With SevenNet-0 (machine-learned potential), we obtain for Ga₂AsBi (P4̄m2) (-0.75% isotropic strain within the (110) plane) (remark: without LO-TO splitting) an ω_max(Γ) of 193 cm-1.

With PBEsol, we obtain for ScYAlN3 (P3m1) (remark: without LO-TO splitting) an ω_max(Γ) of 710 cm-1.

With SevenNet-0 (machine-learned potential), we obtain for Li₂NbOsO₆ (R3) (remark: without LO-TO splitting) an ω_max(Γ) of 751 cm-1.

Calculations on β-MoGe₂ (ε_biax = +1% in the (001) plane, all other strains zero) with PBE (remark: without LO-TO splitting) yield an ω_max(Γ) of 254 cm-1.